Simulation summary

crystal	space group	functional	fractional contribution of intermode tunnelling to κph at room temperature from the phonon Boltzmann equation in r2SCAN [%]	max-to-min anisotropy ratio of the phonon thermal conductivity at room temperature from r²SCAN BTE calculations	lattice thermal conductivity along the least conductive direction at room temperature (BTE, r2SCAN) [W m-1 K-1]	average frequency-normalised phonon linewidth at room temperature (Boltzmann transport, r2SCAN) [%]	r2SCAN BTE lattice thermal conductivity at room temperature, averaged over x, y and z [W m-1 K-1]	mean phonon thermal conductivity κph at room temperature and 20 nm grain size calculated with the r2SCAN functional [W m-1 K-1]
CdAlSbTe	R3m	Boltzmann equation in r2SCAN	0.50	1.40	7.02	0.86	8.89	2.38